DFT results

An O atom (bonded to 2 In and 2 Zn; to 3 In and 1 Zn without the defect; 1.69 Å from the defect) at an O vacancy (charge +2; the missing O was bonded to 2 In and 2 Zn; nearest metals Zn at 1.6 Å, Zn at 1.9 Å, In at 2.5 Å, In at 2.6 Å and Ga at 3.0 Å) in InGaZnO4 (amorphous, quench rate = 270 K/ps) was studied in HSE06 on r2SCAN geometries (remark: such values missed their lab check; a learned potential made the glass; includes a lasting rearrangement of the glass), where its nuclear quadrupole coupling constant C_Q of ¹⁷O equals -3.01 MHz.
Within r²SCAN, an O atom (bonded to 3 In and 1 Zn; 3.30 Å from the defect) at interstitial H (charge -1; as a hydroxyl; nearest metals In at 2.5 Å, Zn at 2.6 Å, In at 2.7 Å, In at 2.9 Å and In at 2.9 Å) in amorphous oxide of In and Zn in the atomic ratio 2:1 (remark: such values missed their lab check; a learned potential made the glass; it may ionize in a larger cell; metals trap two of the electrons, and in HSE06 such forms are almost never as stable as charge +1; includes a lasting rearrangement of the glass) is found to have a nuclear quadrupole coupling constant C_Q of ¹⁷O of 2.33 MHz and a η (EFG) of 0.83.
An O atom (bonded to 4 In at 2.12 to 2.19 Å) in amorphous In2O3 (defect-free, quenched sample 3) was studied in r2SCAN with semicore states (remark: such values missed their lab check; a learned potential made the glass), where its nuclear quadrupole coupling constant C_Q of ¹⁷O equals 1.60 MHz.
An O atom (bonded to 4 In; 3.87 Å from the defect) at interstitial H (charge -1; as a hydroxyl; nearest metals Ga at 2.4 Å, In at 2.7 Å, In at 2.7 Å, In at 2.8 Å and In at 2.8 Å) in a-In–Ga–Zn–O with cation ratio In:Ga:Zn = 2:1:1 was studied in r²SCAN (remark: such values missed their lab check; a learned potential made the glass; metals trap two of the electrons, and in HSE06 such forms are almost never as stable as charge +1), where its nuclear quadrupole coupling constant C_Q of ¹⁷O equals 2.63 MHz and its η (EFG) equals 0.41.
An O atom (bonded to 4 In; 3.39 Å from the defect) at interstitial H (charge -1; as a hydroxyl; nearest metals In at 2.6 Å, Ga at 2.7 Å, In at 2.7 Å, In at 2.7 Å and In at 2.8 Å) in a-In–Ga–Zn–O with cation ratio In:Ga:Zn = 10:1:1 was studied in LAK on r2SCAN geometries (remark: such values missed their lab check; a learned potential made the glass; it may ionize in a larger cell; metals trap two of the electrons, and in HSE06 such forms are almost never as stable as charge +1), where its nuclear quadrupole coupling constant C_Q of ¹⁷O equals 1.34 MHz.
Within r²SCAN, an O atom (bonded to 1 In and 2 Ga; 3.82 Å from the defect) at interstitial H (charge +1; as a hydroxyl; nearest metals Ga at 2.4 Å, Ga at 2.4 Å, Ga at 2.7 Å, Ga at 2.8 Å and Ga at 3.0 Å) in amorphous In-Ga oxide (In:Ga = 1:2) (remark: such values missed their lab check; a learned potential made the glass; includes a lasting rearrangement of the glass; the sign means little, as η is near 1) is found to have a nuclear quadrupole coupling constant C_Q of ¹⁷O of 4.68 MHz and a η (EFG) of 0.98.
An O atom (bonded to 2 In and 2 Zn at 1.91 to 2.20 Å) in a-In–Ga–Zn–O with cation ratio In:Ga:Zn = 1:1:2 (defect-free, quenched sample 3) was studied in r²SCAN (remark: such values missed their lab check; a learned potential made the glass; the sign means little, as η is near 1), where its nuclear quadrupole coupling constant C_Q of ¹⁷O equals -1.82 MHz and its η (EFG) equals 0.94.
An O atom (neighbours Ga at 1.81 Å (which has 4 O), In at 2.08 Å (5 O), In at 2.20 Å (6 O); 2.58 Å from the defect) at interstitial H (charge -1; as H on metal; nearest metals In at 1.8 Å, Ga at 2.7 Å, In at 2.8 Å, Ga at 2.9 Å and Ga at 3.1 Å) in amorphous oxide of In and Ga in the atomic ratio 1:1 was studied in r²SCAN (remark: such values missed their lab check; a learned potential made the glass; usually not the lowest form at this charge), where its nuclear quadrupole coupling constant C_Q of ¹⁷O equals 4.73 MHz and its η (EFG) equals 0.13.
An O atom (bonded to 2 In and 1 Zn; 3.63 Å from the defect) at an O vacancy holding one H (charge -1; as H on metal; the missing O was bonded to 2 In and 1 Zn; nearest metals In at 1.9 Å, Zn at 2.1 Å, In at 2.2 Å, In at 3.2 Å and Zn at 3.6 Å) in amorphous oxide of In and Zn in the atomic ratio 1:1 was studied in HSE06 on r2SCAN geometries (remark: such values missed their lab check; a learned potential made the glass; the structure isn't a minimum in HSE06; it may ionize in a larger cell; metals trap two of the electrons, and in HSE06 such forms are almost never as stable as charge +1), where its nuclear quadrupole coupling constant C_Q of ¹⁷O equals -4.01 MHz.
An O atom (bonded to 2 Ga and 1 Zn; 3.96 Å from the defect) at interstitial H (charge -1; as H on metal; nearest metals Ga at 1.6 Å, Ga at 2.5 Å, In at 2.7 Å, Ga at 2.9 Å and Ga at 3.4 Å) in amorphous In-Ga-Zn oxide (In:Ga:Zn = 1:4:1) was studied in HSE06 on r2SCAN geometries (remark: such values missed their lab check; a learned potential made the glass; usually not the lowest form at this charge), where its nuclear quadrupole coupling constant C_Q of ¹⁷O equals 4.90 MHz.
An O atom (neighbours In at 2.13 Å (which has 5 O), In at 2.20 Å (6 O), In at 2.22 Å (5 O), In at 2.52 Å (6 O); 2.34 Å from the defect) at an O vacancy (charge +2; the missing O was bonded to 3 In and 1 Zn; nearest metals In at 2.1 Å, Zn at 2.1 Å, In at 2.3 Å, In at 2.7 Å and In at 3.3 Å) in a-In–Ga–Zn–O with cation ratio In:Ga:Zn = 2:1:2 was studied in r²SCAN (remark: such values missed their lab check; a learned potential made the glass), where its nuclear quadrupole coupling constant C_Q of ¹⁷O equals 4.12 MHz and its η (EFG) equals 0.35.
Within LAK on r2SCAN geometries, an O atom (bonded to 2 Ga and 1 Zn; 3.07 Å from the defect) at interstitial H (charge +1; as a hydroxyl; nearest metals Zn at 2.4 Å, Zn at 2.5 Å, Zn at 2.7 Å, Ga at 3.1 Å and Ga at 3.1 Å) in amorphous In-Ga-Zn oxide (In:Ga:Zn = 1:2:1) (remark: such values missed their lab check; a learned potential made the glass) is found to have a nuclear quadrupole coupling constant C_Q of ¹⁷O of 3.92 MHz.
An O atom (bonded to 4 In; 3.97 Å from the defect) at interstitial H (charge -1; as H on metal; nearest metals In at 1.9 Å, In at 2.0 Å, Ga at 2.8 Å, In at 3.0 Å and In at 3.1 Å) in a-In–Ga–Zn–O with cation ratio In:Ga:Zn = 4:1:1 was studied in LAK on r2SCAN geometries (remark: such values missed their lab check; a learned potential made the glass; usually not the lowest form at this charge), where its nuclear quadrupole coupling constant C_Q of ¹⁷O equals -1.57 MHz.
Within LAK on r2SCAN geometries, an O atom (bonded to 3 In and 1 Zn at 1.97 to 2.20 Å) in a-In–Ga–Zn–O with cation ratio In:Ga:Zn = 4:2:3 (defect-free, quenched sample 1) (remark: such values missed their lab check; a learned potential made the glass) is found to have a nuclear quadrupole coupling constant C_Q of ¹⁷O of -1.57 MHz.
An O atom (bonded to 1 In and 3 Zn at 1.94 to 2.13 Å) in a-In–Ga–Zn–O with cation ratio In:Ga:Zn = 1:1:4 (defect-free, quenched sample 1) was studied in r²SCAN (remark: such values missed their lab check; a learned potential made the glass), where its nuclear quadrupole coupling constant C_Q of ¹⁷O equals 3.72 MHz and its η (EFG) equals 0.35.
Within HSE06 on r2SCAN geometries, an O atom (bonded to 2 In and 1 Ga; 3.96 Å from the defect) at interstitial H (charge -1; as H on metal; nearest metals In at 1.8 Å, Ga at 2.7 Å, In at 2.9 Å, Ga at 3.3 Å and Ga at 3.7 Å) in a-In–Ga–Zn–O with cation ratio In:Ga:Zn = 2:2:1 (remark: such values missed their lab check; a learned potential made the glass; usually not the lowest form at this charge; includes a lasting rearrangement of the glass) is found to have a nuclear quadrupole coupling constant C_Q of ¹⁷O of 5.63 MHz.
An O atom (of a hydroxyl; neighbours Ga at 1.95 Å (which has 5 O), Ga at 1.96 Å (5 O); H at 0.975 Å; 0.98 Å from the defect) at interstitial H (charge +1; as a hydroxyl; nearest metals Ga at 2.3 Å, Ga at 2.4 Å, Ga at 2.5 Å, Ga at 2.7 Å and Ga at 3.1 Å) in amorphous Ga2O3 (a-Ga2O3) was studied in r²SCAN (remark: such values missed their lab check; a learned potential made the glass), where its nuclear quadrupole coupling constant C_Q of ¹⁷O equals -5.70 MHz and its η (EFG) equals 0.79.
An O atom (bonded to 2 Ga; to 1 In and 2 Ga without the defect; 2.39 Å from the defect) at an O vacancy holding one H (charge +1; as H on metal; the missing O was bonded to 1 In and 2 Ga; nearest metals Ga at 2.1 Å, In at 2.3 Å, Ga at 2.7 Å, Ga at 3.3 Å and In at 3.5 Å) in amorphous In-Ga oxide (In:Ga = 3:1) was studied in HSE06 on r2SCAN geometries (remark: such values missed their lab check; a learned potential made the glass), where its nuclear quadrupole coupling constant C_Q of ¹⁷O equals -4.74 MHz.
An O atom (bonded to 3 Zn at 1.93 to 1.96 Å) in amorphous Ga-Zn oxide (Ga:Zn = 1:5) (defect-free, quenched sample 1) was studied in LAK on r2SCAN geometries (remark: such values missed their lab check; a learned potential made the glass), where its nuclear quadrupole coupling constant C_Q of ¹⁷O equals 4.07 MHz.